Computed values

We ran vdW-DF-C09 on CsKPbF6 in P3m1 and found that its heat of formation is -2.70 eV atom⁻¹.

We ran LDA on Rb2MgZnSTe2 in Cm (remark: doubtful: it includes the strain energy of another functional's geometry) and found that its heat of formation is -0.99 eV atom⁻¹.

We ran r2SCAN+SOC on PtPd2In3 in P4/mmm and found that its heat of formation is -0.52 eV atom⁻¹.

We ran PET-OMAD-S (machine-learned potential) on ordered Cd0.25Hg0.25Zn0.5Se in P-42m and found that its heat of formation is -0.51 eV atom⁻¹.

We ran rMS-RPBEl on AgCuAl2O4 in P-6m2 and found that its heat of formation is -1.89 eV atom⁻¹.

When Sr2PbSe3 in P-3m1 is calculated with r2SCAN, the heat of formation is -1.80 eV atom⁻¹.

We ran LDA on MoW2N3 in R32 and found that its heat of formation is -0.82 eV atom⁻¹.

When Mg2Sc2Cu3Zn in P-4m2 is calculated with r2SCAN+SOC, the heat of formation is -0.24 eV atom⁻¹.